DFT results

[r2SCAN] amorphous InGaZnO4 with a low mass density of 4.75 g cm⁻³, Ga atom (bonded to 4 O; 3.57 Å from the defect) at interstitial H (charge -1; as H on metal; nearest metals Ga at 1.6 Å, In at 2.6 Å, Zn at 2.7 Å, In at 3.4 Å and Ga at 3.6 Å) (remark: such values missed their lab check; a learned potential made the glass; usually not the lowest form at this charge; the sign means little, as η is near 1): quadrupole coupling C_Q of ⁷¹Ga = -13.0 MHz, field-gradient asymmetry η = 0.92